Computed values

crystal & symmetry & case & method & remark & result \\
\hline
polar orthorhombic (Pca21) HfO2 with Sc on 3.12% of the cation sites and P on 3.12% of the cation sites & - & stress-free, one quasi-random Hf30ScPO64 cell, uniform polarization reversal with the polar and spacer layers swapping roles & r²SCAN+rVV10 & another path to the same state is lower & transition-state volume per cation 35.53 Å³; theoretical band gap (at the transition state) 4.91 eV \\
bare TiN(100) & - & ordered monolayer of the carboxylic acid C12H25NO2 (R-COOH → RCOO* + ½ H2, R = 11-aminoundecyl), 4.48 molecules per nm², 2 per cell & BEEF-vdW on rev-vdW-DF2 geometries & not checked against measurements & ΔE_rxn per molecule (vs uncoated surface + gas, negative if favourable) -2.89 eV; work function of the surface without the monolayer 3.14 eV \\
the gas-phase ion-pair formation e⁻ + AlMe2(iPr-amd) → AlMe2⁺ + iPr-amd⁻ + e⁻ & - & iPr-amd: N,N'-diisopropylacetamidinato & r²SCAN-D4//ωB97X-D3(BJ) & not checked against measurements & Eth (thermochemical, 0 K) 9.46 eV \\
B monomer on monolayer WSe2 & - & - & PBEsol & the same calculation in r2SCAN+rVV10 missed its lab check on barriers; the adatom is metastable, as it's lower once it enters or rearranges the surface; it may sink or react before it hops & Ed (hopping, easiest direction) 0.504 eV \\
amorphous Ga-Zn oxide (Ga:Zn = 1:1) & - & Zn atom (bonded to 4 O at 1.94 to 2.11 Å), defect-free, quenched sample 6 & HSE06 on r²SCAN geometries & such values missed their lab check; a learned potential made the glass; the sign means little, as η is near 1 & C_Q (e²qQ/h) of ⁶⁷Zn -21.7 MHz \\
Al substituting for one W atom in the first layer of the W(100) surface & - & - & rev-vdW-DF2 & this method missed its lab check on pure metals & substitution energy of Al for W relative to bulk Al and bulk W -1.51 eV; ΔE_seg (this site minus the equivalent site at 4.6 Å depth) -2.00 eV \\
hydroxylated rutile SnO2(110), with 4.7 terminal OH and 4.7 bridging OH per nm² & - & reaction O-SnI3* + H2O → O-SnI2(OH)* + HI (co-reactant's ligand exchange; following O-H* + SnI4 → O-SnI3* + HI; the grafted Sn is bonded to one O and one OH of the surface), 1.29 nm² cell & r²SCAN+rVV10 & sensitive to the slab's thickness; the saddle may be that of another motion; so low a frequency is only rough & lower limit of the transition-state imaginary vibrational frequency 166 cm-1 \\
rock salt AlN with Li on 16.7% of the cation sites and Ta on 16.7% of the cation sites & - & stress-free, one quasi-random Al32Li8Ta8N48 cell & PBEsol & not checked against measurements & a-axis length 4.141 angstrom \\
Ba-doped antipolar orthorhombic Pbca ZrO2 with 6.25% Ba on the cation sites and 3.12% charge-compensating O vacancies on the O sites & - & epitaxially strained to the (111) plane of the polar phase at 0% biaxial strain, in its own lowest-energy orientation, single Zr30Ba2O62 SQS & HSE06 on r²SCAN+rVV10 geometries & not checked against measurements & theoretical band gap (counting any defect levels) 5.32 eV \\
reaction Si3H8* + F* → SiH3SiH2SiH2* + HF* on Ru/Si-terminated CsCl-type RuSi(110) precovered with 12.3 F per nm² & - & 0.97 nm² of surface per periodic cell & harmonic transition-state theory on RPBE//rev-vdW-DF2 & the surface itself rearranges; the layer rearranges into a lower form than its reference; an adsorbed state may be short-lived; it may split as it lands; the layer has a lower arrangement that the search missed; the barrier may be too high, as the path starts above the reactants' lowest state; may include a further rebuilding of the surface & log10(kf/s⁻¹) at 200 °C, per site at unit coverages -16.8; log10(kf/s⁻¹) at 300 °C, per site at unit coverages -11.9; log10(kf/s⁻¹) at 400 °C, per site at unit coverages -8.4 \\
bare zinc-blende ZnS(110) & - & surface Zn atom (bonded to 3 S, and to O of the adsorbate; 0.3 Å below the adsorbate-free surface's top heavy atom) beside intact adsorbed acetic acid, areal coverage of 0.82 per square nanometer & PBEsol ΔSCF on r²SCAN+rVV10 geometries & its lab check passed, but had no case like this; its calibration, in a metal, may not carry over & Zn 2p3/2 core ionization energy (relative to the vacuum level of the surface with no adsorbate, calibrated using one experimental peak) 1027.02 eV \\
bare MgO(100) & - & ordered monolayer of the thiol C4H10S (R-SH → RS* + H*, R = butyl, H* on a surface anion), 3.79 molecules per nm², 1 per cell & r²SCAN+rVV10 on rev-vdW-DF2 geometries & not checked against measurements; protons moved, so the layer isn't quite the equation's product & ΔE_rxn per molecule (vs uncoated surface + gas, negative if favourable) -0.77 eV \\
the gas-phase dissociation YPhCl2⁺ (rearranged) → YCl2 + Ph⁺ & - & - & ωB97M-V//ωB97X-D3(BJ) & not checked against measurements & E_diss at 0 K 3.82 eV \\
amorphous InGaZnO_x (In/Ga/Zn molar ratio 3/1/1) & - & In atom (bonded to 6 O; to 5 O without the defect; 2.91 Å from the defect) at interstitial H (charge -1; as a hydroxyl; nearest metals Zn at 2.4 Å, Zn at 2.7 Å, In at 2.7 Å, In at 2.9 Å and In at 2.9 Å) & r2SCAN & such values missed their lab check, which had only other elements; a learned potential made the glass; metals trap two of the electrons, and in HSE06 such forms are almost never as stable as charge +1; includes a lasting rearrangement of the glass; the sign means little, as η is near 1 & ¹¹⁵In NQCC (C_Q) -214 MHz; electric-field-gradient (EFG) asymmetry η 0.92 \\
clean Rh(100) surface after uptake of 10.5 S atoms/nm² & - & simulation cell with a 1.15 nm² cross-section parallel to the surface & RPBE//r²SCAN+rVV10 & a rebuilt layer, which a real surface needn't reach; r2SCAN+rVV10 missed its lab check on level shifts; r2SCAN+rVV10's magnetism here may be an artefact & WF 5.13 eV; work function change relative to the unmodified surface 0.21 eV \\
Ni3Al & Pm-3m, No. 221 & I interstitial, most stable site, I takes a site of Al and pushes that atom out, I next to 12 Ni, one Al atom moved from its own site to a site of Ni, host Ni displaced off the lattice sites & r2SCAN & run without spin, though r2SCAN would give the crystal moments & I LVM energy (lowest of 3 modes, fixed host) 18 meV; ħω_2 of I in the frozen host (ω1 ≤ ω2 ≤ ω3) 19 meV; highest vibrational mode energy ħω of I (host atoms fixed) 27 meV \\
α-Al2O3 & R-3c & interstitial Ta, charge -1, spin 1, about C1 symmetry, nucleus: Ta with 5 O at 2.14 to 2.23 Å and 2 Al at 2.34 Å, part of the defect and with the most spin & PBEsol on HSE06 geometries & this charge is never the stable one; the ground state is unsure & net spin within the atom's Voronoi cell 1.149 electrons \\
amorphous SiO2 with a free OH density of 1.4 nm⁻² & - & etch step (*O)3Si(OH) + H2O(g) → (*O)2Si(OH)2 + *OH (H2O breaking the Si-O back bond), initial d(Si-O) = 1.62, 1.63, 1.65, 1.66 Å at the reacting Si, 1.66 Å bond broken, cell area 1.45 nm² & r²SCAN+rVV10 & this method missed its lab check on barriers; one patch of a glass that a learned potential made; one site of one small amorphous model; the surface is metastable, as it has a lower form & activation energy Ea with respect to the adsorbed reactant state 0.57 eV; transition-state energy minus the sum of the isolated reactant energies -0.21 eV; energy barrier for the reverse reaction 1.57 eV \\
the aqueous cleavage of the Si-O bond of SiH(CH3)2-OSiH3 (a cluster model of a silylated oxide or low-k film) by water & - & 3 further explicit waters, in pure water, direct path with no adduct & r²SCAN-D4/SMD//B3LYP-D4 & this method missed its lab check & Gibbs free energy of the reactant complex relative to the separated reactants at 25 °C 21.0 kJ mol⁻¹; ΔG(separated reactants → TS, 25 °C) for concerted Si–O bond formation and cleavage with 4 H transfers 106.6 kJ mol⁻¹; free energy of the product complex with respect to the isolated reactants at 25 °C 25.0 kJ mol⁻¹ \\
amorphous In-Ga oxide (In:Ga = 1:2) & - & O atom (bonded to 3 In and 1 Ga; 2.96 Å from the defect) at interstitial H (charge -1; as a hydroxyl; nearest metals Ga at 2.5 Å, Ga at 2.5 Å, Ga at 2.5 Å, Ga at 2.6 Å and In at 2.8 Å) & r2SCAN & not checked against measurements; a learned potential made the glass; metals trap two of the electrons, and in HSE06 such forms are almost never as stable as charge +1; includes a lasting rearrangement of the glass; without the cell's charged background, about 0.2 eV higher per unit of positive charge; with the core hole its sign may differ & O 1s binding energy shift in the initial-state approximation, relative to the O mean in the pristine film 0.39 eV; initial-state chemical shift of the O 1s XPS binding energy from the same atom's defect-free value 0.37 eV \\
wurtzite AlN & - & Sc–vacancy complex (Sc_{Al}–V_{Al}), charge -2, spin 1/2, about C1 symmetry, nucleus: Al with 4 N at 1.86 to 1.89 Å, 1.89 Å from the atom with the most spin & DD-PBE0 on HSE06 geometries & the isotropic part lacks core polarization & a_iso(²⁷Al) -25.5 MHz; ²⁷Al anisotropic hyperfine constant b (A∥ = a + 2b) 1.28 MHz \\
hexagonal La2O3 & P-3m1, No. 164 & Al–F complex (Al_{La}–F_{O}), charge 0, spin 1/2, on the O site with 6 La at a mean 2.73 Å, about C1 symmetry, nucleus: La with 7 O at 2.33 to 2.87 Å, 3.7 Å from the atom with the most spin & r²SCAN on HSE06 geometries & the cell is far too small for this state & net spin within the atom's Voronoi cell 0.104 electrons \\
gaseous FeCp(SiH3)(CO) & - & name: carbonyl(cyclopentadienyl)(silyl)iron & G0W0@ωB97X-D3(BJ)//ωB97X-D3(BJ) & not checked against measurements & binding energy of occupied level 19, counted from the highest, with levels of like energy grouped 14.3 eV; binding energy of occupied level 20, counted from the highest, with levels of like energy grouped 14.3 eV; binding energy of occupied level 21, counted from the highest, with levels of like energy grouped 15.5 eV; binding energy of occupied level 22, counted from the highest, with levels of like energy grouped 15.5 eV; binding energy of occupied level 23, counted from the highest, with levels of like energy grouped 17.2 eV; binding energy of occupied level 24, counted from the highest, with levels of like energy grouped 17.9 eV \\
amorphous In-Ga mixed oxide with a molar In-to-Ga ratio of 1:1 & - & In atom (bonded to 6 O at 2.05 to 2.29 Å), defect-free, melt-quenched sample 8 & HSE06 on r²SCAN geometries & such values missed their lab check, which had only other elements; a learned potential made the glass & ¹¹⁵In NQCC (C_Q) 252 MHz \\